Computed values

monoclinic MgSn₄Se₅ [C2/m, #12], Bi-on-Sn substitution (site 2 of 2), on 1 of 12 sublattice sites / r²SCAN+rVV10 / mean density of states in a window of roughly ±0.4 eV centred on EF: 0.176 states/eV per atom
NbPd9Ag2 [P4/mmm] / r²SCAN / mean density of states in a window of roughly ±0.4 eV centred on EF: 0.757 states/eV per atom